With PBEsol, we obtain for the (0001) ilmenite-type TiCoO<sub>3</sub> surface (4.6 Å thick layer) a magnetic moment of 0.60 μB per atom.
With HSE06, we obtain for Ta substituting for Nb in NbCo4Ni (F-43m) (1 in 4) a density of states within about 0.4 eV of the Fermi level of 0.470 states/eV per atom, a spin polarisation near the Fermi level of -39.79 %, a net spin moment of the cell of 27.53 μB and a largest spin moment on one atom of 2.093 μB.